DFT results

formula & space group & case & theory & remark & highest zone-center phonon frequency [cm⁻¹] \\
\hline
barium aluminum germanide (BaAlGe) & P$\bar{6}$m2, No. 187 & - & PBEsol & without LO-TO splitting & 342 \\
potassium lanthanum tin oxide (KLaSn$_{2}$O$_{6}$) & P4/mmm, No. 123 & - & MACE-MPA-0 (machine-learned potential) & without LO-TO splitting & 704 \\
L12 LaPd$_{3}$ & Pm$\bar{3}$m, No. 221 & -2% biaxial strain in the (001) plane & PET-MAD-S 1.6 (machine-learned potential) & without LO-TO splitting & 161 \\
indium gallium aluminum antimonide (In$_{2}$Ga$_{2}$AlSb$_{5}$) & Imm2, No. 44 & - & PBE & without LO-TO splitting & 289 \\
TiCl$_{4}$ (tetrachlorotitanium) & P2/c, No. 13 & on the lattice of HfCl4 & PBE+D3(BJ) & without LO-TO splitting & 438 \\
magnesium cadmium zinc sulfide (Mg$_{2}$CdZnS$_{4}$) & I$\bar{4}$2m, No. 121 & +2.4% biaxial strain in the (001) plane, other dimensions held & PBE & without LO-TO splitting & 306 \\
MgGeN$_{2}$ (magnesium germanium nitride) & R3m, No. 160 & +1.5% biaxial strain in the (0001) plane, other dimensions held & MACE-MPA-0 (machine-learned potential) & without LO-TO splitting & 765 \\
tantalum sulfide (Ta$_{2}$S$_{5}$) & Pmmn, No. 59 & - & MACE-MPA-0 (machine-learned potential) & doubtful: it relaxed to a cell whose proportions differ from the given one's by over 8%; without LO-TO splitting & 498 \\
magnesium vanadium chromium oxide (MgVCrO$_{4}$) & Imma, No. 74 & - & PET-OMat-S (machine-learned potential) & without LO-TO splitting & 644 \\
Fe6PtPd5 & P4/mmm & - & EAM (force field) & without LO-TO splitting & 242 \\
Sb$_{2}$STe$_{2}$ & - & two-dimensional (2D) nanosheet & PBEsol & without LO-TO splitting & 229 \\
chalcopyrite silver aluminium diselenide & - & on the lattice of AgGaSe2 & MACE-MPA-0 (machine-learned potential) & without LO-TO splitting & 335 \\